## bare (110) face of molybdenum, MoCl5 adsorbed on a full inhibitor layer of (dimethylamino)dimethyl(octyl)silane (bound by SiMe2(nOct)(NMe2) → SiC12H28N* + ½ H2; 2.6 per nm²), 1.54 nm² cell, gas at 10 Pa
transition-state theory on r²SCAN+rVV10 results
remark: not checked against measurements; each molecule is taken to wait as the bound ion; the adsorbed precursor is ionized, so this holds only at about one per cell; with estimated vibrations
lg θeq for molecular adsorption at 400 °C, with no reactions considered: 0.0

## a-HfO2 with an OH site density of 6.7 sites/nm², reaction O-H* + GaCl3 → O-GaCl2* + HCl at a full inhibitor layer of (dimethylamino)trimethylsilane (bound by SiMe3(NMe2) + H* → SiC3H9* + C2H7N; 2.5 per nm²), 1.19 nm² cell
r²SCAN+rVV10 results
remark: not checked against measurements; from a constrained structure, not a true saddle; one patch of a glass that a learned potential made; the top may be a constrained point on the way into the layer
ΔETS (vs. separated reactants): -0.38 eV
inhibitor-induced shift in transition-state energy (inhibited minus uninhibited surface, each at its best site): 0.83 eV

## bare (0001) face of ruthenium, reaction [C5H14NSi]* + Ru(acac)3 → acac* + [C5H14NSi]Ru(acac)2* (Ru(acac)3 = tris(acetylacetonato)ruthenium) at a full inhibitor layer of (dimethylamino)trimethylsilane (bound by SiMe3(NMe2) → SiC5H14N* + ½ H2; 1.9 per nm²), 1.57 nm² cell, gas at 10 Pa
transition-state theory on rev-vdW-DF2//r²SCAN+rVV10 results
remark: not checked against measurements; from a constrained structure, not a true saddle; with estimated vibrations
base-10 logarithm of the unimolecular rate constant from the adsorbed state in s⁻¹ at 250 °C: -27.9

## bare W(110), H2O adsorbed on a full inhibitor layer of methanethiol (bound by MeSH → CH3S* + ½ H2; 8.1 per nm²), 1.48 nm² cell, gas at 10 Pa
transition-state theory on rev-vdW-DF2//r²SCAN+rVV10 results
remark: r2SCAN+rVV10 missed its lab check on layers' densities and losses
lg θeq for molecular adsorption at 250 °C, with no reactions considered: -9.1

## amorphous TiO2 with 4.1 OH per nm², carrying the product of O-H* + RuCpEt(CO)2 → O-Ru(C5H5)(CO)2* + C2H6, reaction Ru(C5H5)(CO)2* + H2 → RuH(CO)2* + CpH, 1.46 nm² cell
rev-vdW-DF2//r²SCAN+rVV10 results
remark: not checked against measurements; one patch of a glass that a learned potential made
activation barrier from the adsorbed state: 2.27 eV
ΔETS (vs. separated reactants): 2.19 eV
final-state energy with products adsorbed, relative to reactants at infinite separation: 0.60 eV
ΔEr for non-interacting reactants going to non-interacting products: 2.54 eV
energy of desorption of the volatile product: 1.94 eV

## Si0.5Ge0.5(100)-(2×1), with one H on each dimer atom, reaction Si-H* + Hf(NEtMe)4 → Si-Hf(NEtMe)3* + HNEtMe (Hf(NEtMe)4 = tetrakis(ethylmethylamido)hafnium), 1.22 nm² cell
ωB97M-V//r²SCAN+rVV10 results
remark: r2SCAN+rVV10 missed its lab check on barriers; crowded by its periodic images; one random arrangement of the alloy
activation barrier from the adsorbed state: 0.85 eV

## bare Rh(111), inhibitor layer of butanethiol (bound by BuSH → C4H9S* + ½ H2), 0.99 nm² cell, 1.0 molecules per nm²
r²SCAN+rVV10 results
fractional surface coverage by the molecules' van der Waals spheres: 0.30
largest pinhole diameter: 6.4 Å
average height of each molecule's highest atom above the surface: 5.1 Å

## bare Ge(100), with buckled dimers (p(2×2)), Si3H8 adsorbed, 1.28 nm² cell
transition-state theory on rev-vdW-DF2//r²SCAN+rVV10 results
remark: this method missed its lab check on desorption
log10 of the first-order rate constant for molecular desorption in s⁻¹ at 150 °C: 12.0

## (101)-oriented α-cristobalite SiO2 with single ≡Si–OH groups at a surface concentration of 4.9 nm⁻², tetrakis(ethylmethylamido)hafnium adsorbed, 1.63 nm² cell, gas at 10 Pa
transition-state theory on r²SCAN+rVV10 results
remark: not checked against measurements
lg θeq for molecular adsorption at 250 °C, with no reactions considered: -5.7

## non-crystalline Al2O3 with an areal fluorine density of 7.2 atoms nm⁻², reaction Hf(MeCp)2Me(OMe) → Hf(MeCp)2(OMe)* + Me* (Hf(MeCp)2Me(OMe) = methoxo(methyl)bis(methylcyclopentadienyl)hafnium), 2.22 nm² cell
ωB97M-V//r²SCAN+rVV10 results
remark: r2SCAN+rVV10 missed its lab check on barriers; a lower path may exist; a structure isn't fully relaxed; one patch of a glass that a learned potential made; the slab has a lower form
activation barrier from the adsorbed state: 1.85 eV
ΔETS (vs. separated reactants): -0.53 eV

## disordered RuO2 layer on Ru(0001), with 3.8 OH per nm² (a model of ruthenium's native oxide), carrying the product of MoCl5 → MoCl4* + Cl*, reaction MoCl4* + H2 → MoHCl3* + HCl, 1.57 nm² cell, gas at 10 Pa
transition-state theory on r²SCAN+rVV10 results
remark: not checked against measurements; a lower path may exist; a structure isn't fully relaxed; its electronic state is in doubt; one patch of a glass that a learned potential made; the precursor's own reaction is doubtful
log10 of the site-normalised net rate (s⁻¹) at 150 °C, parallel reactions not considered: -12.3
log10 of the site-normalised net rate (s⁻¹) at 250 °C, parallel reactions not considered: -8.9
log10 of the site-normalised net rate (s⁻¹) at 350 °C, parallel reactions not considered: -6.6
log10 of the site-normalised net rate (s⁻¹) at 450 °C, parallel reactions not considered: -5.0

## bare (111) face of copper, reaction C4H11O3Si* + H2O → Si(nBu)(OH)3 + OH* at a full inhibitor layer of butyltrihydroxysilane (bound by Si(nBu)(OH)3 → SiC4H11O3* + ½ H2; 5.4 per nm²), 1.48 nm² cell, gas at 10 Pa
transition-state theory on optB88-vdW//r²SCAN+rVV10 results
remark: r2SCAN+rVV10 missed its lab check on layers' densities and losses; a higher saddle may lie on the way; a lower path may exist
log10 of the site-normalised net rate (s⁻¹) at 150 °C, parallel reactions not considered: -9.3
log10 of the site-normalised net rate (s⁻¹) at 250 °C, parallel reactions not considered: -5.7
log10 of the site-normalised net rate (s⁻¹) at 350 °C, parallel reactions not considered: -3.2
log10 of the site-normalised net rate (s⁻¹) at 450 °C, parallel reactions not considered: -1.9

## clean TiN(100), reaction Mo(CO)6 → Mo(CO)5* + CO* at a full inhibitor layer of bis(dimethylamino)dimethylsilane (bound by SiMe2(NMe2)2 → SiC4H12N* + C2H6N*; 1.1 per nm²), 1.78 nm² cell
rev-vdW-DF2//r²SCAN+rVV10 results
remark: not checked against measurements
final-state energy with products adsorbed, relative to reactants at infinite separation: -0.04 eV

## amorphous Si3N4 with 4.3 NH2 and 4.3 NH per nm², tris(acetylacetonato)iridium adsorbed, 2.33 nm² cell, gas at 10 Pa
transition-state theory on HSE06-D3(BJ)//r²SCAN+rVV10 results
remark: not checked against measurements; one patch of a glass that a learned potential made; the slab has a lower form
lg θeq for molecular adsorption at 250 °C, with no reactions considered: -4.4

## bare (0001) face of cobalt, reaction Hf(NMe2)4 → C8H23HfN4* + H* (by C-H scission; Hf(NMe2)4 = tetrakis(dimethylamido)hafnium) at a full inhibitor layer of butylphosphonic acid (bound by BuPO3H2 → PC4H10O3* + ½ H2; 5.4 per nm²), less one molecule per cell,, 1.47 nm² cell, gas at 10 Pa
transition-state theory on rev-vdW-DF2//r²SCAN+rVV10 results
remark: not checked against measurements; from a constrained structure, not a true saddle; the final products' energy is unknown; with estimated vibrations
log10 of the site-normalised net rate (s⁻¹) at 150 °C, parallel reactions not considered: -52.1
log10 of the site-normalised net rate (s⁻¹) at 250 °C, parallel reactions not considered: -43.2
log10 of the site-normalised net rate (s⁻¹) at 350 °C, parallel reactions not considered: -37.1

## amorphous InGaZnO4 with 6.9 OH per nm², reaction Mo(PhEt)2 → Mo(PhEt)* + PhEt (Mo(PhEt)2 = bis(ethylbenzene)molybdenum), 1.16 nm² cell, gas at 10 Pa
transition-state theory on optB88-vdW//r²SCAN+rVV10 results
remark: r2SCAN+rVV10 missed its lab check on sticking probabilities; a lower path may exist; an electron probably moves on adsorption; crowded by its periodic images; one patch of a glass that a learned potential made; the slab has a lower form
log10 of the site-normalised net rate (s⁻¹) at 150 °C, parallel reactions not considered: -3.8
log10 of the site-normalised net rate (s⁻¹) at 250 °C, parallel reactions not considered: -0.8
log10 of the site-normalised net rate (s⁻¹) at 350 °C, parallel reactions not considered: -0.5
log10 of the site-normalised net rate (s⁻¹) at 450 °C, parallel reactions not considered: -0.5

## amorphous WO3 with 4.1 OH per nm² (a model of tungsten's native oxide), reaction O-H* + MoCl5 → O-MoCl4* + HCl at a full inhibitor layer of ethanol (bound by EtOH + OH* → C2H5O* + H2O; 3.4 per nm²), less one molecule per cell,, 1.46 nm² cell
optB88-vdW//r²SCAN+rVV10 results
remark: not checked against measurements; one patch of a glass that a learned potential made
ΔEr for non-interacting reactants going to non-interacting products: 0.51 eV

## amorphous MoO3 surface bearing 4.1 OH groups per square nanometer, a model of the native oxide on Mo metal, reaction O-H* + MoO2Cl2 → O-MoO2Cl* + HCl at a full inhibitor layer of acetic acid (bound by AcOH + OH* → C2H3O2* + H2O; 4.1 per nm²), less one molecule per cell,, 1.46 nm² cell
r²SCAN+rVV10 results
remark: not checked against measurements; a structure isn't fully relaxed; from a constrained structure, not a true saddle; one patch of a glass that a learned potential made; the reference layer relaxed to a lower form
ΔETS (vs. separated reactants): -0.22 eV
activation barrier from the adsorbed state: 0.43 eV
inhibitor-induced shift in transition-state energy (inhibited minus uninhibited surface, each at its best site): -0.25 eV

## clean TiC(100), reaction Hf(NMe2)4 → C8H23HfN4* + H* (by C-H scission; Hf(NMe2)4 = tetrakis(dimethylamido)hafnium) at a full inhibitor layer of butanethiol (bound by BuSH → C4H9S* + H*; 2.5 per nm²), 1.21 nm² cell, gas at 10 Pa
transition-state theory on r²SCAN+rVV10 results
remark: not checked against measurements; an unconfirmed saddle; the product can fall back, so it assumes a further step that takes 1 s; with estimated vibrations
log10 of the site-normalised net rate (s⁻¹) at 150 °C, parallel reactions not considered: -19.5
log10 of the site-normalised net rate (s⁻¹) at 250 °C, parallel reactions not considered: -19.3
log10 of the site-normalised net rate (s⁻¹) at 350 °C, parallel reactions not considered: -19.2

## clean NiAl(110), reaction Hf(MeCp)2Me(OMe) → C14H19HfO* + H* (by C-H scission; Hf(MeCp)2Me(OMe) = methoxo(methyl)bis(methylcyclopentadienyl)hafnium), 0.92 nm² cell
RPBE//r²SCAN+rVV10 results
remark: r2SCAN+rVV10 missed its lab check on barriers
activation barrier from the adsorbed state: 1.22 eV
ΔETS (vs. separated reactants): 1.81 eV

## wurtzite CoO(0001) with 5.7 bridging OH per nm² (a model of cobalt's native oxide), reaction [C6H5N]H* + MoO2Cl2 → [C6H5N]MoOCl2(OH)* at a full inhibitor layer of aniline (bound by aniline + OH* → C6H6N* + H2O; 3.6 per nm²), 1.40 nm² cell, gas at 10 Pa
transition-state theory on rev-vdW-DF2//r²SCAN+rVV10 results
remark: not checked against measurements; an unconfirmed saddle; its electronic state is in doubt; this method nearly closes the oxide's gap; with estimated vibrations
base-10 logarithm of the unimolecular rate constant from the adsorbed state in s⁻¹ at 400 °C: -4.3

## Cu2O(100) with 5.6 bridging OH per nm² (a model of copper's native oxide), carrying the product of O-H* + MoF6 → O-MoF5* + HF, reaction MoF5* + H2 → MoHF4* + HF, 1.43 nm² cell
optB88-vdW//r²SCAN+rVV10 results
remark: not checked against measurements; a lower path may exist; a spin crossing wasn't calculated; the precursor's own reaction is doubtful; the saddle covers only part of the step
activation barrier from the adsorbed state: 1.28 eV
ΔETS (vs. separated reactants): 1.21 eV

## hydroxylated rutile SnO2(110) with terminal and bridging OH at 4.7 and 4.7 per nm² respectively, tetrakis(dimethylamido)hafnium adsorbed, 1.29 nm² cell
HSE06-D3(BJ)//r²SCAN+rVV10 results
remark: not checked against measurements; a lower, reacted state exists; an electron probably moves on adsorption; its electronic state is in doubt; sensitive to the slab's thickness
molecular adsorption energy (negative if bound): -0.91 eV

## amorphous Si2N2O functionalized with NH2 at 1.7/nm², OH at 3.4/nm² and NH at 3.4/nm², reaction N-H* + Ru(PhEt)(Et-chd) → N-Ru(Et-chd)(PhEt·H)* (Ru(PhEt)(Et-chd) = (1-ethyl-1,4-cyclohexadiene)(ethylbenzene)ruthenium), 1.18 nm² cell, gas at 10 Pa
transition-state theory on ωB97M-V//r²SCAN+rVV10 results
remark: r2SCAN+rVV10 missed its lab check on sticking probabilities; a lower path may exist; crowded by its periodic images; its edge-sharing tetrahedra may be unusually reactive; one patch of a glass that a learned potential made; the slab has a lower form; with estimated vibrations
base-10 logarithm of the unimolecular rate constant from the adsorbed state in s⁻¹ at 250 °C: -10.7